Calculated properties

NaLiZrSe3 (C2/m), -0.8% biaxial strain in the (001) plane by hybrid DFT (HSE06) → distance from Se to its farthest first-shell neighbor 2.943 Å, ε_⊥ (normal to the (001) plane) 0.484 %
γ-GeSe4Sr2, under biaxial strain of -1.5% in the (001) plane by DFT (r2SCAN) → distance from Se to its farthest first-shell neighbor 2.376 Å, ε_⊥ (normal to the (001) plane) 1.055 %
InSe (C2/m), uniaxial strain ∥ [001]: -4.5% by HSE06+D3 → distance from Se to its farthest first-shell neighbor 2.671 Å, strain averaged over the two transverse directions 0.701 %
BrSeV (P2_1/m), P = 2 GPa by HSE06+D3 → distance from Se to its farthest first-shell neighbor 2.487 Å, volumetric change -7.191 %
InAlSe3 (C2/m), at 1.5 GPa by r²SCAN+D3(BJ) → distance from Se to its farthest first-shell neighbor 2.786 Å, volumetric change -4.666 %
SSc3Se2 (Immm) by DFT (r2SCAN) → distance from Se to its farthest first-shell neighbor 2.840 Å
SbSeCl (C2/m), +2% biaxial strain in the (100) plane by HSE06+D3 → distance from Se to its farthest first-shell neighbor 2.781 Å
Mg4ZnS2Se3 (Imm2), +1.5% biaxial strain in the (001) plane by DFT (r2SCAN) → distance from Se to its farthest first-shell neighbor 2.583 Å, ε_⊥ (normal to the (001) plane) -2.083 %